First-principles data

Calculations on Lu2MoTc3 (No. 194) with DFT (r2SCAN) yield an incompressibility of 182 GPa. With DFT (r2SCAN), we obtain for BaNi2Sb2 (No. 12) an incompressibility of 53 GPa. Calculations on Ba2Pt3Ga5 (No. 72) with DFT (r2SCAN) yield an incompressibility of 78 GPa. With DFT (r2SCAN), we obtain for Zr5Al3 (I4/mcm) an incompressibility of 107 GPa. With DFT (r2SCAN), we obtain for Mg4Te3S (Pmm2) an incompressibility of 41 GPa. Calculations on GdCo2B2 (No. 139) with DFT (r2SCAN) yield an incompressibility of 152 GPa. Calculations on RbPr2Te3 (P-3m1) with r²SCAN+rVV10 yield an incompressibility of 37 GPa. Calculations on Na2TiTeO6 (No. 146) with r²SCAN+rVV10 yield an incompressibility of 93 GPa. Calculations on MgCdSeS (No. 29) with DFT (r2SCAN) yield an incompressibility of 55 GPa. Calculations on Hf2NbTe2 (No. 139) with r²SCAN+rVV10 yield an incompressibility of 59 GPa. Calculations on La8Ir24AuGa15 (No. 35) with DFT (r2SCAN) yield an incompressibility of 183 GPa. With r²SCAN+D4, we obtain for Sb2Te3 (C2/m) an incompressibility of 19 GPa. As measured, Sb2Te3 (R-3m) has a bulk modulus of 44.8 GPa (single crystal). Calculations on Tm3Ir2Si3 (No. 63) with DFT (r2SCAN) yield an incompressibility of 128 GPa. Calculations on CaPt2Zn4 (P42/mnm) with DFT (r2SCAN) yield an incompressibility of 104 GPa. Calculations on Bi4HgSe7 (C2/m) with r²SCAN+rVV10 yield an incompressibility of 38 GPa. With DFT (r2SCAN), we obtain for Ti8N5 (R-3m) an incompressibility of 212 GPa.